DFT results

| Compound | System | Functional | Remark | Result |
|---|---|---|---|---|
| amorphous oxide with a metal composition of In:Ga:Zn = 1:2:1 | Zn atom (bonded to 4 O; 2.70 Å from the defect) at interstitial H (charge -1; as H on metal; nearest metals Ga at 1.7 Å, Zn at 1.7 Å, Ga at 2.5 Å, Zn at 2.7 Å and Ga at 3.0 Å) | HSE06 on r2SCAN geometries | such values missed their lab check; a learned potential made the glass; usually not the lowest form at this charge; includes a lasting rearrangement of the glass; the sign means little, as η is near 1 | zinc-67 quadrupolar coupling C_Q 22.3 MHz |
| aqueous conversion of [ZrF5(H2O)]⁻ (octahedral, singlet) to [ZrF5(H2O)2]⁻ (pentagonal bipyramidal, singlet) | water gained or lost referenced to the liquid | LC-ωPBE-D3(BJ)/SMD//B3LYP-D4 with no outer waters | not checked against measurements | Gibbs energy change under standard-state conditions at 25 °C 24.3 kJ mol⁻¹ |
| P42/nmc tetragonal ZrO2, Ba on 3.12% of cation sites, compensating O vacancies on 1.56% of O sites | in-plane cell vectors of the polar phase's (111) plane scaled by -3% biaxial strain, own orientation of lowest energy, one special quasi-random Zr31BaO63 cell | HSE06 on r2SCAN+rVV10 geometries | the same calculation in r2SCAN+rVV10 missed its lab check; the tetragonal cell is distorted, and is tetragonal only on average | total energy difference with respect to the Pca2_1 ferroelectric film -49.8 meV per formula unit |
| Cl:Si(001)-2×1 | band of the Si-Cl stretch of Cl bonded to Si (one mode per cell) at the reacting site before the step SiCl2(g) + Cl* → SiCl3* (at a surface Si atom), A_cell = 2.4 nm² | rev-vdW-DF2 | not checked against measurements | IR intensity per cell with the field normal to the surface 12 km/mol |